{"formula": "a Ge vacancy near the interface of SiO2 on relaxed Si0.75Ge0.25(001)", "case": "7.9 Å into the Si0.75Ge0.25 from interface 1, at a site bonded to 1 Ge + 3 Si", "xc": "DFT-HSE06", "remark": "one site in one model; one charge is only metastable; this method missed its lab check", "vertical CTL from q = +2 to q = +1 with respect to the Si₀.₇₅Ge₀.₂₅ VBM [eV]": -0.18, "relaxation energy after the vertical transition from charge +2 to +1 [eV]": 0.15, "vertical CTL from q = +1 to q = +2 with respect to the Si₀.₇₅Ge₀.₂₅ VBM [eV]": -0.49, "relaxation energy after the vertical transition from charge +1 to +2 [eV]": 0.17, "ΔQ (+2/+1) [amu^½ Å]": 3.0}